Computed values

- amorphous In-Ga oxide (In:Ga = 1:2), O atom (bonded to 2 In and 2 Ga; 3.40 Å from the defect) at an O vacancy holding one H (charge -1; as H on metal; the missing O was bonded to 1 In and 3 Ga; nearest metals In at 2.0 Å, Ga at 2.1 Å, Ga at 2.2 Å, Ga at 2.4 Å and Ga at 3.2 Å): LAK on r²SCAN geometries (remark: such values missed their lab check; a learned potential made the glass; metals trap two of the electrons, and in HSE06 such forms are almost never as stable as charge +1) ¹⁷O C_Q 3.85 MHz
- pair of neutral Cd and Lu atoms in vacuum, state: lowest found, energy reference: free atoms: scalar-relativistic PBE0 (remark: not checked against measurements) interatomic potential at 2.6 Å 0.205 eV, interatomic potential at 2.8 Å -0.169 eV
- pair of neutral Nb and Hf atoms in vacuum, lowest electronic state found, head-on collision, vs. center-of-mass energy: scalar-relativistic Hartree-Fock (remark: not checked against measurements) r_min(E = 300 eV) 0.936 Å, r_min(E = 1000 eV) 0.699 Å, r_min(E = 3000 eV) 0.517 Å
- [Ce(C2HO4)(H2O)7]²⁺(aq), capped square antiprismatic, doublet, ligand bound by 2 carboxyl O, protonated at carboxyl O; ligand, in any protonation state: oxalate: ωB97M-V/SMD//B3LYP-D4 with no outer waters IAO partial charge of Ce 1.48 e, intrinsic atomic orbital charge on the oxalate ligand -0.62 e, average net charge per water ligand from IAO population analysis 0.16 e, IAO partial charge of the most positively charged hydrogen atom 0.439 e, Ce spin population 1.01
- pair of neutral Ca and Ba atoms in vacuum, lowest electronic state found, head-on collision, vs. center-of-mass energy: scalar-relativistic MP2 (remark: not checked against measurements) r_min(E = 10 eV) 1.925 Å, r_min(E = 30 eV) 1.550 Å, r_min(E = 100 eV) 1.178 Å, r_min(E = 300 eV) 0.881 Å, r_min(E = 3000 eV) 0.4225 Å
- gaseous WCl3(OH)⁻, quartet, anion of: trichloro(hydroxo)tungsten: ωB97X-D3(BJ) Hirshfeld charge of the tungsten atom 0.29 e, lowest Cl Hirshfeld atomic charge -0.39 e, most positive stockholder (Hirshfeld) charge of any Cl atom -0.33 e, Hirshfeld charge on the OH ligand -0.23 e, Hirshfeld spin population ρ_spin(W) 2.54, minimum Hirshfeld spin population on any Cl atom 0.12
- amorphous Ga-Zn oxide (Ga:Zn = 1:5), Ga atom (with a share of the trapped electrons; neighbours O at 1.82, 1.89 and 2.00 Å; nearest metal Zn at 2.39 Å; 3.39 Å from the defect) at interstitial H (charge -1; as a hydroxyl; nearest metals Ga at 2.4 Å, Zn at 2.5 Å, Zn at 2.5 Å, Zn at 2.6 Å and Zn at 3.0 Å): r²SCAN (remark: a learned potential made the glass; it may ionize in a larger cell; metals trap two of the electrons, and in HSE06 such forms are almost never as stable as charge +1; includes a lasting rearrangement of the glass) s-electron gain inside the atomic sphere vs. the same atom with no defect 0.11
- fluorinated (-111) surface of monoclinic HfO2 with 18.3 F atoms per nm², F atom (bonded to 2 Hf of the surface) of reacted F2 (split into 2 × F (on Hf)), coverage = 0.76/nm2: HSE06 ΔSCF on r²SCAN+rVV10 geometries (remark: not checked against measurements; the surface is metastable, as it has a lower form; other products may be lower) F 1s CLS vs. F-bonded F in gas-phase F2 -4.01 eV
- gas-phase reaction Ga(nPr)3 → GaH(nPr)2 + propene: transition-state theory on ωB97M(2)//PBE0-D3(BJ) (remark: not checked against measurements) log10 of the first-order rate coefficient at the high-pressure limit, in s⁻¹, at 200 °C -1.9, log10 of the first-order rate coefficient at the high-pressure limit, in s⁻¹, at 300 °C 0.9, log10 of the first-order rate coefficient at the high-pressure limit, in s⁻¹, at 400 °C 2.8
- N dangling bond (backed by two Si) with added H near the interface of SiO2 on Si3N4, 0.4 Å deep in a-Si3N4, measured from interface 1: HISS (remark: one site in one model; shallow levels aren't counted; a lower structure may be missing) Fermi-level-independent charge state in the band gap of amorphous Si3N4 0.00 e
- zincblende Ga0.75Sc0.25N with 4.17% Y cation substitution, no applied stress, one SQS realization with cell contents Ga34Sc12Y2N48: LDA (remark: not checked against measurements) unit-cell edge length a 4.574 Å
- wurtzite AlN with B on 25% of the cation sites, stress-free, one quasi-random Al36B12N48 cell, uniform polarization reversal through the layered hexagonal structure: PBEsol (remark: the same calculation in r2SCAN+rVV10 missed its lab check; real films switch at far lower fields) intrinsic switching field from the maximum slope of the energy path, forward 28.8 MV/cm, intrinsic E_c from the steepest slope of the path (backward) 31.5 MV/cm
- [Zn(C6H5O7)(OH)(H2O)]²⁻ in aqueous solution, trigonal bipyramidal, singlet, ligand bound by 1 alcohol OH and 2 carboxyl O, protonated at coordinated alcohol O; ligand, in any protonation state: citrate: B3LYP-D4/C-PCM with 12 explicit outer waters average distance from zinc to the coordinated carboxyl oxygen 2.034 Å, mean bond length from Zn to the ligand's alcohol OH 2.199 Å, mean bond length ⟨Zn–OH⟩ 1.940 Å, ⟨r(Zn–OH2)⟩ 2.138 Å, n_HB donated to outer-shell waters 2, number of solute–outer water hydrogen bonds with the solute as acceptor 11
- elementary step SiH3CH3* → SiH2CH3* + H* on the Si termination of tetragonal MoSi2(112) at 14.5 nm⁻² F precoverage, periodic surface cell of 1.24 square nanometres: rev-vdW-DF2 (remark: this method missed its lab check on clean surfaces' barriers; the layer has a lower arrangement that the search missed; the surface itself rearranges; the layer rearranges into a higher form than its reference, and a lower one may exist; may include a further rebuilding of the surface) TS energy vs. gas-phase reactant 0.57 eV
- VSi2 in P6_222, H at a vacancy trap on the V sublattice: RPBE on rescaled r²SCAN geometries (remark: not checked against measurements) log10 of the vacancy-to-host-atom ratio at which half of the hydrogen is trapped at 100 °C -7.2, log10 of the vacancy-to-host-atom ratio at which half of the hydrogen is trapped at 400 °C -4.4, log10 of the vacancy-to-host-atom ratio at which half of the hydrogen is trapped at 800 °C -3.1
- Si in Fd-3m, (210) cleavage, fracture between adjacent planes of atoms initially 0.61 Å apart: r²SCAN surface broken bond density D_b 12.1 per nm², elastic stiffness C′_33 (x′_3 along the plane normal) 187 GPa
- gaseous YCl2(hmds), hmds: bis(trimethylsilyl)amido: PBE0-D3(BJ) magnitude of the dipole moment 4.13 D, ε_HOMO -7.30 eV, calculated E_LUMO − E_HOMO 6.62 eV, vibrational zero-point energy 603.9 kJ/mol, entropy at 298 K and standard pressure 619 J/(mol K), strongest infrared absorption peak, harmonic wavenumber 1135 1/cm
- tetragonal (P4mm) PbTiO3(001) sandwiched between short-circuited Pt(001) electrodes, 17 cation planes thick, ending in TiO2, fcc Pt strained to fit the film, abrupt single-domain model, with Zr in place of all the outermost cations at its top interface, polarized away from the top interface: r²SCAN+rVV10 (remark: not checked against measurements) through-thickness electric field in the film (positive along P, negative against it) 0.1 MV/cm
- the aqueous cleavage of the Si-N bond of Si(NH2)2F-NHSiH3 (a cluster model of silicon nitride) by F⁻, no further explicit waters, etchant at 1 mol/L, associative path: DLPNO-CCSD(T)/CBS//B3LYP-D4 plus ωB97M-V/SMD solvation (remark: this method missed its lab check; the change with temperature is unreliable; with so few waters the separated reactants lie too high, so the etchant seems too reactive; ωB97M-V's Si-N barriers are far below those from measured etch rates) base-10 logarithm of the per-bond Eyring rate in s⁻¹ at 80 °C and an etchant concentration of 1 mol L⁻¹ -5.5
- the reaction Al(MeCp)(CH3)2* → Al(CH3)2* + (MeCp)* on Al/Sc-terminated Al3Sc(111): harmonic transition-state theory on RPBE//rev-vdW-DF2 log10 of the forward rate constant in s⁻¹ at 200 °C 12.5, log10 of the forward rate constant in s⁻¹ at 300 °C 12.5, log10 of the forward rate constant in s⁻¹ at 400 °C 12.6, common logarithm of the rate constant of the back reaction in s⁻¹ per site, at 300 °C and unit coverages 3.8, log10 of the fraction of gas-phase collisions with the surface that lead to reaction at 300 °C -6.3
- gas-phase reaction Hf(SiH3)4 → Hf(SiH3)3 + SiH3: a collision-limit estimate on CCSD(T)//PBE0-D3(BJ) (remark: not checked against measurements) log10 of an upper bound on the high-pressure rate constant in s⁻¹ at 200 °C -9.8, log10 of an upper bound on the high-pressure rate constant in s⁻¹ at 300 °C -4.9, log10 of an upper bound on the high-pressure rate constant in s⁻¹ at 400 °C -1.5
- Si0.5Ge0.5(100) with all dimers as OH–Si–Ge–H, alternating in orientation along the row, Cl atom (in ClMoO2; bonded to Mo) of the adsorbed product of the step O-H* + MoO2Cl2 → O-MoO2Cl* + HCl, coverage = 0.82/nm2: r²SCAN on r²SCAN+rVV10 geometries (remark: one random arrangement of the alloy; the product may have lower forms; less sure, as electrons probably drifted into a level that the hole pulls down) net Bader charge of the core-ionized chlorine atom, core-hole charge included 0.13 e, Bader electrons gained by the adsorbate upon core-hole creation (overestimates the charge transfer) 0.43
- gas-phase reaction Si(GeH3)Cl3 → SiCl3 + GeH3: CCSD(T)//PBE0-D3(BJ) enthalpy of bond dissociation at 298 K 311.3 kJ/mol
- fcc Co, substitutional magnesium impurity (Mg_Co): RPBE on-site magnetic moment of the solute -0.1 μ_B, change in total magnetic moment due to the defect -2.8 μ_B
- amorphous Al2O3 with 7.2×10¹⁴ OH/cm², reaction [C6H5N]H* + Ru(EtCp)2 → [C6H5N]Ru(EtCp)* + EtCpH (Ru(EtCp)2 = bis(ethylcyclopentadienyl)ruthenium) at a full inhibitor layer of aniline (bound by aniline + OH* → C6H6N* + H2O; 4.5 per nm²), less one molecule per cell,, 1.11 nm² surface unit cell, gas-phase pressure of 10 Pa: transition-state theory on optB88-vdW//r²SCAN+rVV10 (remark: not checked against measurements; a higher saddle may lie on the way; crowded by its periodic images; one patch of a glass that a learned potential made; the slab has a lower form; with estimated vibrations) base-10 logarithm of the per-site net rate in s⁻¹ at 150 °C, assuming no competing reactions -36.3, base-10 logarithm of the per-site net rate in s⁻¹ at 250 °C, assuming no competing reactions -29.8, base-10 logarithm of the per-site net rate in s⁻¹ at 350 °C, assuming no competing reactions -25.4
- CH3CH(CH3)NCCHNC(CH)CH3* dissociation to CH3CH(CH3)NCCHNC(C)CH3* + H* on the CoAl(110) surface exposing both Al and Co: harmonic transition-state theory on RPBE//rev-vdW-DF2 (remark: the program warned about an electronic state) log10 of the forward rate constant in s⁻¹ at 200 °C 5.5, log10 of the forward rate constant in s⁻¹ at 300 °C 6.8, log10 of the forward rate constant in s⁻¹ at 400 °C 7.8
- the reaction CO2* → CO* + O* on Si-terminated TaSi2(10-12): harmonic transition-state theory on RPBE//rev-vdW-DF2 log10 of the fraction of gas-phase collisions with the surface that lead to reaction at 300 °C -7.1
- self-trapped holes (a peroxide at charge +2) in amorphous In-Ga-Zn oxide (In:Ga:Zn = 1:3:2), mean over sites at the top of the valence band, Fermi level at the conduction band minimum, against the perfect film: HSE06 (remark: a learned potential made the glass; not checked against measurements, and a related check on crystals missed) energy required to form the defect in charge state +2 4.25 eV
- amorphous InGaZnO4, Zn atom (with a share of the trapped electrons; neighbours O at 2.10, 2.12, 2.15 and 2.20 Å; nearest metal In at 2.86 Å; 2.15 Å from the defect) at an O vacancy holding one H (charge -1; as H on metal; the missing O was bonded to 1 In, 1 Ga and 1 Zn; nearest metals In at 1.9 Å, Ga at 2.1 Å, Zn at 2.1 Å, Ga at 2.8 Å and Ga at 3.2 Å): r²SCAN ΔSCF (remark: not checked against measurements; a learned potential made the glass; it may ionize in a larger cell; metals trap two of the electrons, and in HSE06 such forms are almost never as stable as charge +1; without the cell's charged background, about 0.2 eV higher per unit of positive charge) Zn 2p core-level shift (CLS) from the mean Zn binding energy in the pristine film -0.27 eV
- Cl adsorbed on free-standing monolayer 1T-ZrSe2: HSE06 (remark: depends on the cell's size; not checked against measurements) binding energy of the free neutral atom to the sheet (positive if bound) 1.03 eV
- Cl-covered Ag(100) at a coverage of 18.1 Cl atoms/nm², starting from the clean surface, removal of one surface atom as AgCl(g), in-plane supercell area: 1.33 nm2: RPBE//r²SCAN+rVV10 (remark: not checked against measurements; a rebuilt layer, which a real surface needn't reach; an upper bound) E_rem, lowest value among the sites found, any ligands sourced from the surface 1.15 eV
- amorphous SiO2 with 4.1 OH per nm², etch step (*O)2SiF2 + CF4(g) → (*O)SiF3 + *OCF3 (CF4 breaking the Si-O back bond; once the site has reacted with 1 HF), at the Si that starts bonded to F at 1.57, F at 1.58, O at 1.60 and O at 1.61 Å, whose 1.61 Å bond breaks, 1.45 nm² cell: r²SCAN+rVV10 (remark: this method missed its lab check on barriers; one patch of a glass that a learned potential made; one site of one small amorphous model; the surface is metastable, as it has a lower form) barrier height ΔE‡ above the adsorbed pre-reaction complex 2.90 eV, saddle-point energy relative to the separated-reactant asymptote 2.55 eV, back-reaction barrier 2.98 eV, overall reaction barrier, taken as the greatest climb from any state to one after it 2.90 eV